As6 Ga7 Sb1 in I-4m2, +1.6% biaxial strain parallel to (001) by PBEsol -> relative change in the (001) interplanar spacing -1.476 %
Al1 As1 B1 N1 in P-6m2 by LDA (remark: without LO-TO splitting) -> maximum zone-center phonon frequency (no LO-TO splitting) 959 1/cm
CuGa5Se8 in P-42m, -3.6% uniaxial strain along [110] by LDA -> average volume per atom 22.3 Å³/atom
Ga2 Nb1 Sc1 in P4/mmm by PBE+D2 (remark: doubtful: it includes the strain energy of another functional's geometry) -> formation enthalpy -0.35 eV per atom